| Crystal | Symmetry | Case | Method | Remark | ⁹¹Zr Fermi contact term A_iso [MHz] |
|---|---|---|---|---|---|
| HfZrO4 | Pc | vacancy of Hf, polar orthorhombic phase, Hf and Zr in alternate (001) planes, charge -1, spin 1/2, about C1 symmetry, nucleus: Zr with 7 O at 2.05 to 2.33 Å, 4.18 Å from the atom with the most spin | HSE06 | the state is in doubt; the isotropic part is numerically unsure by about 3 MHz; the isotropic part lacks core polarization | -0.76 |
| monoclinic O2Zr | P21/c, monoclinic | oxygen monovacancy, charge -1, spin 1/2, on the O site with 4 Zr at a mean 2.21 Å, about C1 symmetry, nucleus: Zr with 6 O at 2.03 to 2.32 Å, 3.31 Å from the atom with the most spin | PBEsol on HSE06 geometries | hardly checked against measurements for such a metal; much of the isotropic part may be the PAW potential's error; the isotropic part is numerically unsure by about 3 MHz; the orbital term is left out, and may be large; the isotropic part lacks core polarization | 7.02 |